Q: What does PET-OMat-S (machine-learned potential) give for a neutral Nb-on-Sc antisite in Sc2NbZn in P4/mmm (32-atom cell, from the pure elements)?
A: The formation energy E_f is 0.54 eV.

Task: estimate the MS-B86bl result for a neutral native vanadium interstitial in vanadium tungsten tantalum sulfide VW2TaS8 in P3m1 (36-atom cell, from the pure elements) (remark: doubtful: it includes the strain energy of another functional's geometry).
Answer: formation energy E_f 2.11 eV

Q: What does PET-OMat-S (machine-learned potential) give for a neutral Ni-on-Au antisite in intermetallic NiAu2Zn in P4/mmm (32-atom cell, from the pure elements)?
A: The formation energy E_f is 0.24 eV.

Task: estimate the HSE06 hybrid DFT result for a neutral native Y interstitial in rubidium yttrium indium chloride RbYIn2Cl6 in R3 (30-atom cell, from the pure elements) (remark: doubtful: it includes the strain energy of another functional's geometry).
Answer: formation energy E_f 0.06 eV